DFT results

LDA gives ZrIr3B2 (P6/mmm, hexagonal) (in the unit cell of ZrCo3B2) a density of states within about 0.2 eV of the Fermi level of 0.345 states/eV per atom.

PET-OMat-S (machine-learned potential) gives Mg3Ni3As4 (P-43m, cubic) a formation energy of -0.27 eV/atom.

LDA predicts that CdBiO2Cl (Cmcm) has a lowest optical phonon at the zone centre (negative if imaginary) of -38.87 cm⁻¹.

r²SCAN gives MoPt (P-3m1, trigonal) a computed band gap of 0.00 eV.